compound & symmetry & functional & enthalpy of formation [eV per atom] \\
\hline
AlIn2O6Y & No. 146 & r2SCAN & -2.67 \\
Ge2O4SnZn & No. 25 & rVV10 & -1.23 \\